{"compound": "orthorhombic Fe3Co2Ni", "space_group": "Cmmm, no. 65", "system": "(100) face, 3.9 Å thin film", "method": "MACE-MPA-0 (machine-learned potential)", "surface energy [J m-2]": 2.07}
{"compound": "B2 VMn", "system": "(110) face, 6.1 Å thin film", "method": "MACE-MPA-0 (machine-learned potential)", "surface energy [J m-2]": 2.64}
{"compound": "hexagonal VWN2", "space_group": "P-6m2, no. 187", "system": "(11-20) face, 7.1 Å thin film", "method": "PET-MAD-S 1.6 (machine-learned potential)", "surface energy [J m-2]": 2.89}
{"compound": "L12 AuAg3", "system": "(111) face, 4.7 Å thin film", "method": "LDA (VWN)", "remark": "doubtful: it includes the strain energy of another functional's geometry", "surface energy [J m-2]": 1.20}
{"compound": "tetragonal WMnAs", "space_group": "P4/nmm, no. 129", "system": "(100) face, 7.5 Å thin film", "method": "DFT-PBE", "remark": "doubtful", "surface energy [J m-2]": 1.77}
{"compound": "ThCr2Si2-type BaPd2As2", "space_group": "I4/mmm, no. 139", "system": "(100) face, 9.0 Å thin film", "method": "PW91", "remark": "doubtful: it includes the strain energy of another functional's geometry", "surface energy [J m-2]": 0.71}
{"compound": "rhombohedral MgSiN2", "space_group": "R-3m, no. 166", "system": "(11-20) face, 7.1 Å thin film", "method": "DFT-r2SCAN", "surface energy [J m-2]": 2.62}
{"compound": "rhombohedral GeC", "space_group": "R-3m, no. 166", "system": "(11-20) face, 16.3 Å thin film", "method": "DFT (LDA)", "remark": "doubtful: it includes the strain energy of another functional's geometry", "surface energy [J m-2]": 1.88}
{"compound": "zincblende AlAs", "space_group": "F-43m, no. 216", "system": "(110) face, 10.1 Å thin film", "method": "PW91", "remark": "doubtful: it includes the strain energy of another functional's geometry", "surface energy [J m-2]": 0.73}
{"compound": "BaTaS3", "space_group": "P63/mmc", "system": "(10-10) surface, 6.0 Å film", "method": "PET-OMat-S (machine-learned potential)", "surface energy [J m-2]": 0.19}
{"compound": "orthorhombic CoNi2Al2", "space_group": "Imm2, no. 44", "system": "(010) face, 3.5 Å thin film", "method": "SevenNet-0 (machine-learned potential)", "surface energy [J m-2]": 2.04}
{"compound": "hexagonal CdS", "system": "(11-20) face, 6.2 Å thin film", "method": "PET-MAD-S 1.6 (machine-learned potential)", "surface energy [J m-2]": 0.46}